{"compound": "Ta-Pt-Ni compound TaPt2Ni", "space_group": "I-4m2", "method": "EAM (force field)", "θ_D^el [K]": 217.2}
{"compound": "ruthenium aluminum phosphide (Ru6Al5P)", "space_group": "Immm", "method": "DFT-PBEsol", "θ_D^el [K]": 536.1}
{"compound": "Au-Zn-Mg compound Au8Zn2Mg", "space_group": "C2/m", "method": "DFT-r2SCAN", "θ_D^el [K]": 183.9}
{"compound": "Sn3GeO8", "space_group": "C222", "method": "DFT-PBEsol", "θ_D^el [K]": 436.9}
{"compound": "RbPH", "space_group": "P1", "system": "on the lattice of CsPH", "method": "DFT-r2SCAN", "θ_D^el [K]": 148.7}
{"compound": "Cs-Rb-Ag-Bi compound CsRbAgBi", "space_group": "P21/m", "method": "DFT-r2SCAN", "θ_D^el [K]": 103.2}
{"compound": "PbLiSeF", "space_group": "P4/nmm", "method": "DFT-PBEsol", "θ_D^el [K]": 236.3}
{"compound": "strontium calcium titanium oxide (SrCaTiO4)", "space_group": "Cmcm", "method": "DFT-PBEsol", "θ_D^el [K]": 542.2}
{"compound": "Cr-Ir compound CrIr", "space_group": "P4/mmm", "system": "on the lattice of VIr", "method": "DFT-r2SCAN", "remark": "doubtful", "θ_D^el [K]": 414.5}
{"compound": "W-Cr-Mn compound W2CrMn", "space_group": "Fm-3m", "method": "SOGGA11", "remark": "doubtful", "θ_D^el [K]": 376.4}
{"compound": "ordered Mg0.25Cd0.5Hg0.25S", "space_group": "P3m1", "method": "DFT-PBEsol", "θ_D^el [K]": 214.4}
{"compound": "Ni-Mo compound NiMo5", "space_group": "Cmmm", "method": "DFT-r2SCAN", "θ_D^el [K]": 355.8}
{"compound": "Ga2AsP", "space_group": "Pmc21", "method": "PET-OMAD-S+D3(BJ) (machine-learned potential)", "θ_D^el [K]": 351.2}
{"compound": "CsLiTeBr4Cl2", "space_group": "C2", "method": "DFT-PBEsol", "θ_D^el [K]": 114.5}
{"compound": "niobium monoselenide (NbSe)", "space_group": "P63/mmc", "method": "DFT-PBEsol", "θ_D^el [K]": 411.4}
{"compound": "ordered Li0.5Na0.5BiS2", "space_group": "P2/m", "system": "on the lattice of LiNaBi2Se4", "method": "DFT-PBEsol", "θ_D^el [K]": 207.2}